Calculated properties

1. excess chlorine atom in a-Ta₅₀C₂₅N₂₅, averaged over cells: r2SCAN on a learned potential's geometries (remark: a learned potential made the glass; too high, as those sites weren't relaxed in DFT) median energy of the non-lowest sites above the most stable 4.17 eV
2. excess bromine atom in a-TiSi, averaged over cells: r2SCAN on a learned potential's geometries (remark: a learned potential made the glass; too high, as those sites weren't relaxed in DFT) median energy of the non-lowest sites above the most stable 2.44 eV